Computed values

| Crystal | Symmetry | Case | Functional | Result |
|---|---|---|---|---|
| Na2TiGeO5 | P4/nmm | (001) surface plane, half a plane of Na termination above O, from the bulk band edges | r²SCAN | electron affinity (EA) -0.25 eV |
| MnFeO(BO3) | Pnma | (110) surface plane, half a plane of O termination above O | r2SCAN+U | change in distance of the outermost O atoms from the slab midplane on relaxation -0.16 angstrom |
| PdAu4In2 | Cmmm | (010) surface, ending in 4 Au over PdIn2 | r²SCAN | E_vac − EF 4.84 eV |
| Ba2CePtO6 (barium cerium platinum oxide) | Fm-3m | (111) surface plane, half a plane of Pt termination above BaO3, from the bulk band edges | HSE | ionization potential (IP) 5.35 eV |